Computed values

Task: estimate the r2SCAN-D4/SMD//B3LYP-D4 with no outer waters result for the aqueous equilibrium [Fe(H2O)6]³⁺ + NH3 ⇌ [Fe(NH3)(H2O)5]³⁺ + H2O (remark: the same calculation in ωB97M-V/SMD missed its lab check; the method's mean absolute error on like measurements is 8.8 log units).
Answer: log10 of the binding constant at 25 °C 7.1

Task: estimate the PBE0-D3(BJ)/SMD//B3LYP-D4 with no outer waters result for the aqueous equilibrium [Fe(CN)2(H2O)4] + CN⁻ ⇌ [Fe(CN)3(H2O)3]⁻ + H2O (ligand, in any protonation state: cyanide) (remark: the same calculation in ωB97M-V/SMD missed its lab check; the method's mean absolute error on like measurements is 8.8 log units; a species may have a lower form).
Answer: log10 of the binding constant at 25 °C 6.9

Q: What does PBE0-D3(BJ)/SMD//B3LYP-D4 with no outer waters give for the complex formation step BiF(H2O)7²⁺ + F⁻ ⇄ BiF2(H2O)5⁺ + 2 H2O in aqueous medium (remark: the same calculation in ωB97M-V/SMD missed its lab check; the method's mean absolute error on like measurements is 8.8 log units)?
A: The log10 of the binding constant at 25 °C is 19.7.

Task: estimate the r2SCAN-D4/SMD//B3LYP-D4 with 12 explicit outer waters result for the reaction [Zn(H2O)6]²⁺ + C2H8N2 ⇌ [Zn(C2H8N2)(H2O)4]²⁺ + 2 H2O in aqueous solution (ligand, in any protonation state: ethylenediamine) (remark: the same calculation in ωB97M-V/SMD missed its lab check; the method's mean absolute error on like measurements is 1.9 log units; a structure keeps a stray imaginary mode).
Answer: log10 of the binding constant at 25 °C 9.8

Q: What does PBE0-D3(BJ)/SMD//B3LYP-D4 with 12 explicit outer waters give for the reaction of [Fe(H2O)6]³⁺ with CH4N2O in water to yield [Fe(CH4N2O)(H2O)5]³⁺ and H2O (ligand, in any protonation state: urea) (remark: the same calculation in ωB97M-V/SMD missed its lab check; the method's mean absolute error on like measurements is 2.2 log units)?
A: The log10 of the binding constant at 25 °C is 3.2.

Q: What does ωB97M-V/SMD//B3LYP-D4 with no outer waters give for the aqueous equilibrium [Co(H2O)6]²⁺ + C4H4O5²⁻ ⇌ [Co(C4H4O5)(H2O)3] + 3 H2O (ligand, in any protonation state: L-malate) (remark: this method missed its lab check; the method's mean absolute error on like measurements is 8.1 log units)?
A: The log10 of the binding constant at 25 °C is 13.9 and the standard Gibbs energy of reaction at 25 °C is -79.3 kJ/mol.

Q: What does ωB97M-V/SMD//B3LYP-D4 with no outer waters give for the aqueous equilibrium [Ce(H2O)8]³⁺ + C2H4O7P2⁴⁻ ⇌ [Ce(C2H5O7P2)(OH)(H2O)5]⁻ + 2 H2O (ligand, in any protonation state: 1-hydroxyethane-1,1-diphosphonate) (remark: this method missed its lab check; the method's mean absolute error on like measurements is 8.1 log units)?
A: The log10 of the binding constant at 25 °C is 27.2 and the standard Gibbs energy of reaction at 25 °C is -155.5 kJ/mol.

Q: What does ωB97M-V/SMD//B3LYP-D4 with no outer waters give for the aqueous equilibrium [Cu(H2O)6]²⁺ + C2H3N ⇌ [Cu(C2H3N)(H2O)5]²⁺ + H2O (ligand, in any protonation state: acetonitrile) (remark: this method missed its lab check; the method's mean absolute error on like measurements is 8.1 log units)?
A: The log10 of the binding constant at 25 °C is 0.1 and the standard Gibbs energy of reaction at 25 °C is -0.4 kJ/mol.